First-principles data

## elementary step MoOF<sub>4</sub>* + B* → MoOF<sub>3</sub>* + BF* on Mo(110)
optB88-vdW//rev-vdW-DF2 results
remark: the same calculation in rev-vdW-DF2 missed its lab check
activation energy relative to the separately adsorbed reactants: 0.66 eV

## reaction HCl* + O* → OH* + Cl* on Ru/Si-terminated CsCl-type RuSi(110)
r2SCAN+rVV10//rev-vdW-DF2 results
remark: the same calculation in rev-vdW-DF2 missed its lab check
activation energy relative to the separately adsorbed reactants: 0.09 eV

## reaction between surface-bound ZnF and H that leaves Zn and HF adsorbed on the (0001) plane of ruthenium
rev-vdW-DF2 results
remark: this method missed its lab check; the saddle is only one stage's, and another may be higher; DFT didn't follow the whole path
activation energy relative to the separately adsorbed reactants: 1.03 eV

## reaction W((CH3)3CN)2(N(CH3)2)2* + H* → W((CH3)3CN)2(N(CH3)2)* + HN(CH3)2* on W(110)
RPBE//rev-vdW-DF2 results
activation energy relative to the separately adsorbed reactants: 1.27 eV

## the reaction CHC(O)O* + O* → CC(O)O* + OH* on Ir(211)
optB88-vdW//rev-vdW-DF2 results
remark: the same calculation in rev-vdW-DF2 missed its lab check
activation energy relative to the separately adsorbed reactants: 1.77 eV

## elementary step CH<sub>2</sub>CHCHO* + O* → CH<sub>2</sub>CHCO* + OH* on Rh(111)
rev-vdW-DF2 results
remark: this method missed its lab check
activation energy relative to the separately adsorbed reactants: 1.50 eV

## reaction MoO2Cl2* + Si* → MoO2Cl* + SiCl* on Si-terminated hexagonal MoSi2(10-11)
optB88-vdW//rev-vdW-DF2 results
remark: the same calculation in rev-vdW-DF2 missed its lab check
activation energy relative to the separately adsorbed reactants: 0.93 eV

## Si<sub>2</sub>H<sub>6</sub>* + F* -> SiH<sub>3</sub>SiH<sub>2</sub>* + HF* step on the Si-terminated tetragonal WSi<sub>2</sub>(112) slab
RPBE//rev-vdW-DF2 results
activation energy relative to the separately adsorbed reactants: 2.05 eV

## elementary step CH<sub>3</sub>CH(CH<sub>2</sub>)NC(CH<sub>3</sub>)NCH(CH<sub>3</sub>)CH<sub>3</sub>* + O* → CH<sub>3</sub>CH(CH)NC(CH<sub>3</sub>)NCH(CH<sub>3</sub>)CH<sub>3</sub>* + OH* on Co(0001)
r2SCAN+rVV10//rev-vdW-DF2 results
remark: the same calculation in rev-vdW-DF2 missed its lab check; its magnetic state may differ from rev-vdW-DF2's
activation energy relative to the separately adsorbed reactants: 1.03 eV

## step in which adsorbed Al(CH<sub>3</sub>)<sub>3</sub>Cl and adsorbed RuCl(CO)<sub>3</sub> react to give adsorbed Ru(CH<sub>3</sub>)Cl(CO)<sub>3</sub> and adsorbed Al(CH<sub>3</sub>)<sub>2</sub>Cl on Al-terminated RuAl(100)
rev-vdW-DF2 results
remark: this method missed its lab check; an adsorbate has partly split
activation energy relative to the separately adsorbed reactants: 1.27 eV

## the reaction SiCl* + H* → HCl* + Si* on Ni-terminated δ-Ni2Si(100) (axes b < a < c)
RPBE//rev-vdW-DF2 results
activation energy relative to the separately adsorbed reactants: 1.61 eV

## the reaction Al(CH3)2Cl2* + TaCl4* → Ta(CH3)Cl4* + Al(CH3)Cl2* on Al-terminated Al3Ta(110)
rev-vdW-DF2 results
remark: this method missed its lab check; the program warned about an electronic state; the saddle is only one stage's, and another may be higher; DFT didn't follow the whole path; further bonds break past the saddle
activation energy relative to the separately adsorbed reactants: 2.22 eV

## adsorbed Si<sub>3</sub>H<sub>8</sub> + adsorbed Cl → adsorbed SiH<sub>3</sub>SiH<sub>2</sub>SiH<sub>2</sub> + adsorbed HCl on Si-terminated CoSi<sub>2</sub>(111)
rev-vdW-DF2 results
remark: this method missed its lab check; an adsorbed state has a lower form, perhaps behind a barrier; a lower path, on which other bonds change too, may exist; a lower minimum lies just before the saddle; DFT didn't follow the whole path
activation energy relative to the separately adsorbed reactants: 0.93 eV

## reaction between adsorbed Sc(CH<sub>3</sub>CH(CH<sub>2</sub>)CH<sub>3</sub>)Br<sub>2</sub> and adsorbed atomic hydrogen giving adsorbed ScBr<sub>2</sub> and CH<sub>3</sub>CH(CH<sub>3</sub>)CH<sub>3</sub> on the (111) surface of Al<sub>3</sub>Sc terminated by aluminum and scandium
r2SCAN+rVV10//rev-vdW-DF2 results
remark: the same calculation in rev-vdW-DF2 missed its lab check; the saddle is only one stage's, and another may be higher; DFT didn't follow the whole path
activation energy relative to the separately adsorbed reactants: 0.78 eV

## reaction NH3* + Cl* → NH2* + HCl* on Si-terminated ZrSi2(021) (axes c < a < b)
optB88-vdW//rev-vdW-DF2 results
remark: the same calculation in rev-vdW-DF2 missed its lab check
activation energy relative to the separately adsorbed reactants: 1.27 eV

## the reaction Cu(hfac)* + O* → Cu* + CF3C(O)2CHC(CF3)O* on Cu(111), hfac: hexafluoroacetylacetonate
rev-vdW-DF2 results
remark: this method missed its lab check; the saddle is only one stage's, and another may be higher; DFT didn't follow the whole path
activation energy relative to the separately adsorbed reactants: 0.59 eV